Calculations on the reaction HfCl4 → HfCl3* + Cl* at a full inhibitor layer of butylphosphonic acid (bound by BuPO3H2 → PC4H10O3* + ½ H2; 5.4 per nm²), less one molecule per cell, on bare Cu(111) (1.48 nm² cell, gas at 10 Pa) with transition-state theory on optB88-vdW//r²SCAN+rVV10 (remark: not checked against measurements; from a constrained structure, not a true saddle; the inhibitors move aside, over an unknown barrier; the reference layer relaxed to a lower form; the top may be a constrained point on the way into the layer; with estimated vibrations) yield a log10 of net reaction events per site per second at 150 °C, disregarding competing reactions of -6.2, a log10 of net reaction events per site per second at 250 °C, disregarding competing reactions of -5.1 and a log10 of net reaction events per site per second at 350 °C, disregarding competing reactions of -4.4.
With transition-state theory on optB88-vdW//r²SCAN+rVV10, we obtain for the reaction MoO2Cl2 → MoO2Cl2* (between the inhibitors) at a full inhibitor layer of hexafluoroacetylacetone (enol) (bound by Hhfac → C5HO2F6* + ½ H2; 2.6 per nm²) on clean (110) surface of molybdenum (1.54 nm² surface unit cell, gas-phase pressure of 10 Pa) (remark: not checked against measurements; from a constrained structure, not a true saddle; the inhibitors move aside, over an unknown barrier; the top may be a constrained point on the way into the layer; with estimated vibrations) a log10 of net reaction events per site per second at 250 °C, disregarding competing reactions of -8.5, a log10 of net reaction events per site per second at 400 °C, disregarding competing reactions of -6.7 and a log10 of net reaction events per site per second at 550 °C, disregarding competing reactions of -5.5.
Calculations on the reaction Ru(tmm)(CO)3 → Ru(tmm)(CO)2* + CO* (Ru(tmm)(CO)3 = tricarbonyl(trimethylenemethane)ruthenium) at a full inhibitor layer of 1,2,4-triazole (bound by triazole → C2H3N3*; 3.8 per nm²) on clean (0001) surface of ruthenium (1.57 nm² surface unit cell, gas-phase pressure of 10 Pa) with transition-state theory on r²SCAN+rVV10 (remark: not checked against measurements; an unconfirmed saddle; the inhibitors move aside, over an unknown barrier; the product can fall back, so it assumes a further step that takes 1 s; with estimated vibrations) yield a log10 of net reaction events per site per second at 150 °C, disregarding competing reactions of -2.0, a log10 of net reaction events per site per second at 250 °C, disregarding competing reactions of -2.5 and a log10 of net reaction events per site per second at 350 °C, disregarding competing reactions of -4.2.
Calculations on the reaction MoO2Cl2 → MoOCl2* + O* at a full inhibitor layer of butanethiol (bound by BuSH → C4H9* + S* + ½ H2; 2.7 per nm²) on bare W(110) (1.48 nm² cell, gas at 10 Pa) with transition-state theory on optB88-vdW//r²SCAN+rVV10 (remark: not checked against measurements; from a constrained structure, not a true saddle; the adsorbed precursor is ionized, so this holds only at about one per cell; the inhibitors move aside, over an unknown barrier; with estimated vibrations) yield a log10 of net reaction events per site per second at 250 °C, disregarding competing reactions of 4.2, a log10 of net reaction events per site per second at 400 °C, disregarding competing reactions of 4.2 and a log10 of net reaction events per site per second at 550 °C, disregarding competing reactions of 3.4.
Calculations on the reaction Mo(C6H6)2 → C12H11Mo* + H* (by C-H scission, on the surface's metal atoms) on bare TiN(100) (1.16 nm² cell, gas at 10 Pa) with transition-state theory on optB88-vdW//r²SCAN+rVV10 (remark: r2SCAN+rVV10 missed its lab check on sticking probabilities; a structure isn't fully relaxed) yield a log10 of net reaction events per site per second at 150 °C, disregarding competing reactions of -2.8, a log10 of net reaction events per site per second at 250 °C, disregarding competing reactions of -2.3, a log10 of net reaction events per site per second at 350 °C, disregarding competing reactions of -1.8 and a log10 of net reaction events per site per second at 450 °C, disregarding competing reactions of -1.5.
Calculations on the reaction O-H* + Hf(MeCp)2Me(OMe) → O-Hf(MeCp)2(OMe)* + CH4 (Hf(MeCp)2Me(OMe) = methoxo(methyl)bis(methylcyclopentadienyl)hafnium) at a full inhibitor layer of butylphosphonic acid (bound by BuPO3H2 + OH* → PC4H10O3* + H2O; 3.4 per nm²), less one molecule per cell, on amorphous SiO$_{2}$ with 4.1 OH/nm² (1.45 nm² surface unit cell, gas-phase pressure of 10 Pa) with transition-state theory on rev-vdW-DF2//r²SCAN+rVV10 (remark: not checked against measurements; a spectator ligand has slipped on or left its metal; one patch of a glass that a learned potential made; the slab has a lower form; with estimated vibrations) yield a log10 of net reaction events per site per second at 150 °C, disregarding competing reactions of -10.9, a log10 of net reaction events per site per second at 250 °C, disregarding competing reactions of -9.6 and a log10 of net reaction events per site per second at 350 °C, disregarding competing reactions of -8.6.
With transition-state theory on r²SCAN+rVV10, we obtain for the reaction O-H* + MoOF4 → O-MoF4(OH)* on amorphous Ta2O5 with 4.7 OH per nm² (1.27 nm² cell, gas at 10 Pa) (remark: this method missed its lab check on sticking probabilities; a lower path may exist; a proton moves first, over the path's highest saddle; includes a surface proton's move; one patch of a glass that a learned potential made; other bonds change too; the product can fall back, so it assumes a further step that takes 1 s; the slab has a lower form) a log10 of net reaction events per site per second at 150 °C, disregarding competing reactions of -2.2, a log10 of net reaction events per site per second at 250 °C, disregarding competing reactions of -1.7, a log10 of net reaction events per site per second at 350 °C, disregarding competing reactions of -1.8 and a log10 of net reaction events per site per second at 450 °C, disregarding competing reactions of -3.3.
With transition-state theory on optB88-vdW//r²SCAN+rVV10, we obtain for the reaction C4H12NSi* + H2 → C4H13NSi + H* at a full inhibitor layer of bis(dimethylamino)dimethylsilane (bound by SiMe2(NMe2)2 + H* → SiC4H12N* + C2H7N; 2.3 per nm²) on hydroxylated monoclinic ZrO2(-111), with 4.5 bridging OH per nm² (1.33 nm² cell, gas at 10 Pa) (remark: r2SCAN+rVV10 missed its lab check on layers' densities and losses; a higher saddle may lie on the way) a log10 of net reaction events per site per second at 150 °C, disregarding competing reactions of -20.1, a log10 of net reaction events per site per second at 250 °C, disregarding competing reactions of -15.8, a log10 of net reaction events per site per second at 350 °C, disregarding competing reactions of -13.0 and a log10 of net reaction events per site per second at 450 °C, disregarding competing reactions of -10.9.
With transition-state theory on rev-vdW-DF2//r²SCAN+rVV10, we obtain for the reaction Ru(C6H6)(chd·H)* + H2 → RuH(C6H6)* + chd·H2 on amorphous Si3N4 with 4.3 NH2 and 4.3 NH per nm², carrying the product of N-H* + Ru(C6H6)(chd) → N-Ru(C6H6)(chd·H)* (1.16 nm² surface unit cell, gas-phase pressure of 10 Pa) (remark: not checked against measurements; a lower path may exist; a spin crossing wasn't calculated; its edge-sharing tetrahedra may be unusually reactive; one patch of a glass that a learned potential made; other bonds change too; the precursor's own reaction is doubtful; the product can fall back, so it assumes a further step that takes 1 s; the slab has a lower form; with estimated vibrations) a log10 of net reaction events per site per second at 150 °C, disregarding competing reactions of -6.4, a log10 of net reaction events per site per second at 250 °C, disregarding competing reactions of -7.2, a log10 of net reaction events per site per second at 350 °C, disregarding competing reactions of -6.7 and a log10 of net reaction events per site per second at 450 °C, disregarding competing reactions of -4.8.
Calculations on the reaction Ru(tmm)(CO)3 → Ru(tmm)(CO)2* + CO (Ru(tmm)(CO)3 = tricarbonyl(trimethylenemethane)ruthenium) at a full inhibitor layer of bis(dimethylamino)dimethylsilane (bound by SiMe2(NMe2)2 + H* → SiC4H12N* + C2H7N; 1.8 per nm²) on amorphous Al$_{2}$O$_{3}$ with 7.2 OH/nm² (1.11 nm² surface unit cell, gas-phase pressure of 10 Pa) with transition-state theory on r²SCAN+rVV10 (remark: not checked against measurements; from a constrained structure, not a true saddle; one patch of a glass that a learned potential made; the slab has a lower form; with estimated vibrations) yield a log10 of net reaction events per site per second at 150 °C, disregarding competing reactions of -23.8, a log10 of net reaction events per site per second at 250 °C, disregarding competing reactions of -19.3 and a log10 of net reaction events per site per second at 350 °C, disregarding competing reactions of -16.2.
With transition-state theory on optB88-vdW//r²SCAN+rVV10, we obtain for the reaction HfCpCl3 → Hf(C5H5)Cl2* + Cl* (with one of the surface's OH pulled off it and onto the Hf, so that the unit has no bond to the surface; HfCpCl3 = trichloro(cyclopentadienyl)hafnium) on native copper oxide modeled as Cu$_{2}$O(100) with 5.6 bridging OH nm⁻² (1.43 nm² surface unit cell, gas-phase pressure of 10 Pa) (remark: r2SCAN+rVV10 missed its lab check on sticking probabilities; a product has no bond to the surface, and might desorb; an approximate top, which may be no true saddle; includes a rearrangement of the surface; the product can fall back, so it assumes a further step that takes 1 s; with estimated vibrations) a log10 of net reaction events per site per second at 150 °C, disregarding competing reactions of 1.6, a log10 of net reaction events per site per second at 250 °C, disregarding competing reactions of -1.2, a log10 of net reaction events per site per second at 350 °C, disregarding competing reactions of -3.2 and a log10 of net reaction events per site per second at 450 °C, disregarding competing reactions of -4.6.
Calculations on the reaction RuCpEt(CO)2 → Ru(C5H5)(CO)2* + Et* (RuCpEt(CO)2 = dicarbonyl(cyclopentadienyl)(ethyl)ruthenium) on amorphous HfO$_{2}$ with 6.7 OH/nm² (1.19 nm² surface unit cell, gas-phase pressure of 10 Pa) with transition-state theory on optB88-vdW//r²SCAN+rVV10 (remark: r2SCAN+rVV10 missed its lab check on sticking probabilities; a lower path may exist; a structure isn't fully relaxed; one patch of a glass that a learned potential made; the product can fall back, so it assumes a further step that takes 1 s; the saddle may be that of another motion; with estimated vibrations) yield a log10 of net reaction events per site per second at 150 °C, disregarding competing reactions of -18.1, a log10 of net reaction events per site per second at 250 °C, disregarding competing reactions of -17.4, a log10 of net reaction events per site per second at 350 °C, disregarding competing reactions of -17.0 and a log10 of net reaction events per site per second at 450 °C, disregarding competing reactions of -16.7.
With transition-state theory on r²SCAN+rVV10, we obtain for the reaction O-[C6H11]* + MoO2Cl2 → O-MoOCl2(O[C6H11])* at a full inhibitor layer of 3-hexyne (bound by hexyne + H* → C6H11*; 2.7 per nm²), less one molecule per cell, on amorphous TiO$_{2}$ with 4.1 OH/nm² (1.46 nm² surface unit cell, gas-phase pressure of 10 Pa) (remark: not checked against measurements; one patch of a glass that a learned potential made; the product can fall back, so it assumes a further step that takes 1 s; with estimated vibrations) a log10 of net reaction events per site per second at 250 °C, disregarding competing reactions of -6.1, a log10 of net reaction events per site per second at 400 °C, disregarding competing reactions of -5.2 and a log10 of net reaction events per site per second at 550 °C, disregarding competing reactions of -6.5.